Computed values

[DFT-PBE] tetragonal AlCr4CuS8 in I-4m2, Br_S center (next to 3 Cr and 1 Cu), 1/16 substitution: lattice parameter a = 7.072 angstrom, c-axis length = 9.982 angstrom, mean dopant-site bond length (CN = 4) = 2.578 angstrom, volume change per atom = 0.957 %
[DFT-PBEsol] LiGaO2 in I41/amd, (001) surface, 10.7 Å film: calculated energy gap = 1.57 eV [experiment: bulk LiGaO2 (orthorhombic, Pna21): band gap = 5.6 eV]
[DFT (LDA)] rhombohedral BiSbTe3 in R3m, nanosheet, 2L (remark: doubtful): CBM depth below vacuum = 4.68 eV
[MACE-MPA-0 (machine-learned potential)] GaAl4Sb5 in Cm, neutral Sb interstitial, 30-atom cell, from the pure elements: formation energy = 3.06 eV
[DFT-PBE] (111) face-centered cubic Au surface, 7.2 Å thick layer: WF = 5.18 eV [experiment: work function = 5.3 eV (single crystal, (111) face)]
[SevenNet-l3i5+D3(BJ) (machine-learned potential)] Y3In2Ga2AlN8 in C222 (remark: doubtful: the cell and its end members may not have kept one structure): mixing energy relative to Y3In4AlN8 and Y3Ga4AlN8 in the C222 structure = 42.52 meV per atom
[DFT-r2SCAN] (111) antifluorite Rb2S surface, 9.0 Å thick layer: surface energy = 0.18 J m-2
[DFT-r2SCAN] (100) B31 GeRh surface, 8.5 Å thick layer: calculated energy gap = 0.00 eV [experiment: bulk GeRh (B31 (MnP type), Pnma): band gap = 0 eV (a metal, no gap)]
[PET-OMAD-S (machine-learned potential)] monoclinic Ge9SiSn2 in Cm: polycrystalline longitudinal elastic wave velocity vl = 4.444 km s⁻¹, S-wave velocity of the polycrystalline material = 2.519 km s⁻¹, Debye temperature from elastic constants = 287.8 K
[DFT-PBE] Ta in Im-3m, (001) surface, 16.6 Å film: electronic DOS in a window of about ±0.2 eV centered on the Fermi energy = 1.139 states/eV per atom
[DFT-PBEsol] In3P2Sb in P3m1, S substituting for Sb, under +2% of biaxial strain in the (0001) plane ({111} on the underlying cubic axes), 1 in 4 (remark: doubtful): substitutional energy = -0.65 eV
[DFT-r2SCAN] monoclinic Al2S3 in Cc, neutral V_S center (site 1 of 3), supercell size: 30 atoms, chemical potential limit: S-rich: formation energy = 3.20 eV
[r2SCAN+D3(BJ)] HfZrS4 in P-3m1: calculated maximum gap around the Fermi energy = 1.198 eV, calculated highest occupied to lowest unoccupied eigenvalue gap = 1.198 eV
[DFT-r2SCAN] CoNiGe2 in Pmn21, (010) surface, 10.7 Å film: surface energy = 2.39 J m-2
[DFT-PBE] rhombohedral Ir6Pt in R-3m, In_Ir center (site 1 of 3), x_In = 16.7%: electronic DOS in a window of about ±0.4 eV centered on the Fermi energy = 1.045 states/eV per atom
[DFT-PBE] (11-20) trigonal ErLaO3 surface in P3m1, 3.8 Å thick layer: ionization potential = 4.04 eV